crystal, space group, case, method, result
ilmenite-type MgGeO3, R-3, -, HSE06 with spin-orbit coupling, density-of-states mass of the n side's electrons 0.37 mₑ; calculated excess of its least direct gap over that gap 0.13 eV
La2CuInSe5, Pnma, -, DD-RSH-CAM with spin-orbit coupling, calculated excess of the least direct gap over the band gap by DD-RSH-CAM 0.00 eV
Fe3Ni13, "P4/mmm, No. 123", -, r²SCAN, largest atomic moment 3.18 μB; magnetisation 1.26 T; size of the spin polarisation at Fermi level 63 %; lead of parallel spins over the best other order 17 meV per magnetic atom
smithite (AgAsS2), -, (001) slab, r²SCAN, surface energy 0.10 J/m2
RbPd2Se3, "P-3m1, No. 164", -, r²SCAN, density 5.44 g/cm³; energy above competing phases 5 meV/atom; cohesive energy 3.46 eV/atom
Lu2SnO5, "Cmcm, No. 63", -, r2SCAN+rVV10, shear modulus 55 GPa; Young's modulus 147 GPa
Pd5ZnAl2, Pbam, (201) surface, r2SCAN+rVV10, surface energy 1.81 J/m2
BaLaMgRuO6, "F-43m, No. 216", -, r²SCAN, net magnetic moment 0.00 μB/atom